Mn2RuInN (P4/mmm, No. 123) by SCAN → DOS near E<sub>F</sub> (about ±0.2 eV) 0.719 states/eV per atom, spin polarization near the Fermi level -14.85 %, maximum site-projected spin moment 3.469 Bohr magnetons
TaV2MoO6 (R3) by PBEsol+U → DOS near E<sub>F</sub> (about ±0.2 eV) 0.208 states/eV per atom, spin polarization near the Fermi level -94.64 %, maximum site-projected spin moment 1.826 Bohr magnetons